Simulation summary

formula, case, functional, remark, result
amorphous InGaZnO4 of low density (5.24 g/cm³), "O atom (bonded to 1 In, 1 Ga and 1 Zn; 2.56 Å from the defect) at an O vacancy holding one H (charge -1; as H on metal; the missing O was bonded to 1 In, 1 Ga and 1 Zn; nearest metals In at 1.5 Å, Ga at 1.7 Å, Zn at 1.9 Å, Zn at 3.4 Å and Zn at 3.4 Å)", HSE06 on r²SCAN geometries, "such values missed their lab check; a learned potential made the glass; metals trap two of the electrons, and in HSE06 such forms are almost never as stable as charge +1", ¹⁷O NMR quadrupolar coupling parameter C_Q 5.05 MHz
"In-Ga-Zn oxide (amorphous, 1:3:2 metal atomic ratio)", "O atom (bonded to 1 Ga and 2 Zn; 3.19 Å from the defect) at an O vacancy (charge +2; the missing O was bonded to 3 Ga; nearest metals Ga at 1.9 Å, Ga at 1.9 Å, Ga at 2.4 Å, Zn at 2.7 Å and Zn at 3.1 Å)", LAK on r²SCAN geometries, such values missed their lab check; a learned potential made the glass, ¹⁷O NMR quadrupolar coupling parameter C_Q 3.99 MHz
amorphous In-Ga-Zn oxide (In:Ga:Zn = 10:1:1), "O atom (bonded to 3 In and 1 Zn; 3.16 Å from the defect) at an O vacancy (charge +2; the missing O was bonded to 3 In; nearest metals In at 2.1 Å, In at 2.3 Å, In at 2.5 Å, In at 2.9 Å and In at 3.4 Å)", LAK on r²SCAN geometries, such values missed their lab check; a learned potential made the glass, ¹⁷O NMR quadrupolar coupling parameter C_Q -2.60 MHz
In-Ga-O in the amorphous phase (In:Ga at. ratio 1:1), "O atom (bonded to 1 In and 2 Ga at 1.83 to 2.15 Å), defect-free, melt-quenched sample 1", LAK on r²SCAN geometries, such values missed their lab check; a learned potential made the glass, ¹⁷O NMR quadrupolar coupling parameter C_Q 5.17 MHz
amorphous In-Ga-Zn oxide (In:Ga:Zn = 3:1:2), "O atom (bonded to 2 In and 1 Zn; to 2 In and 2 Zn without the defect; 2.21 Å from the defect) at interstitial H (charge +1; as a hydroxyl; nearest metals Zn at 2.3 Å, Zn at 2.5 Å, Zn at 2.5 Å, In at 2.6 Å and In at 2.7 Å)", LAK on r²SCAN geometries, such values missed their lab check; a learned potential made the glass, ¹⁷O NMR quadrupolar coupling parameter C_Q 3.87 MHz
"In-Ga-Zn oxide (amorphous, 1:1:2 metal atomic ratio)", "O atom (bonded to 2 In, 1 Ga and 1 Zn at 1.92 to 2.38 Å), defect-free, melt-quenched sample 3", r²SCAN with semicore states, such values missed their lab check; a learned potential made the glass, ¹⁷O NMR quadrupolar coupling parameter C_Q 2.15 MHz
"In-Ga-Zn oxide (amorphous, 1:3:6 metal atomic ratio)", "O atom (bonded to 2 Ga and 1 Zn; 3.49 Å from the defect) at an O vacancy holding two H (charge +2; as one H on metal and a hydroxyl; the missing O was bonded to 1 In, 1 Ga and 1 Zn; nearest metals Ga at 2.1 Å, Zn at 2.5 Å, In at 2.7 Å, Zn at 3.3 Å and Ga at 3.5 Å)", HSE06 on r²SCAN geometries, such values missed their lab check; a learned potential made the glass, ¹⁷O NMR quadrupolar coupling parameter C_Q 5.62 MHz
"In-Ga-Zn oxide (amorphous, 2:1:1 metal atomic ratio)", "O atom (bonded to 2 In and 1 Ga; 3.16 Å from the defect) at an O vacancy (charge 0; the missing O was bonded to 1 In, 1 Ga and 2 Zn; nearest metals In at 1.5 Å, Ga at 1.8 Å, Zn at 1.8 Å, Zn at 2.8 Å and Ga at 3.7 Å)", DFT (r2SCAN), such values missed their lab check; a learned potential made the glass, ¹⁷O NMR quadrupolar coupling parameter C_Q 4.51 MHz; quadrupole asymmetry parameter η 0.42